DFT results

CsPrHgSe$_3$ (cesium praseodymium mercury selenide) in Cmcm | HSEsol | mass per unit volume: 6.09 g/cc | E$_{compound}$ − E$_{competing}$ phases: -22 meV per atom; vs experimental value: density 6.153 g/cm³ (orthorhombic, 153 K, calculated from X-ray cell)
ScNb$_2$C$_3$ (scandium niobium carbide) in P-3m1 | r²SCAN | mass per unit volume: 6.37 g/cc | E$_{compound}$ − E$_{competing}$ phases: 7 meV per atom | cohesion energy: 7.35 eV/atom | DOS(E$_F$): 0.27 per eV per atom
Ga$_2$SnTe (gallium tin telluride) in I-42d | r2SCAN+rVV10 | mass per unit volume: 5.42 g/cc | E$_{compound}$ − E$_{competing}$ phases: 41 meV per atom | cohesion energy: 3.15 eV/atom
Bi$_2$SbTe$_3$ in P-3m1 | r2SCAN+D4 | mass per unit volume: 7.40 g/cc | E$_{compound}$ − E$_{competing}$ phases: 8 meV per atom | DOS(E$_F$): 0.02 per eV per atom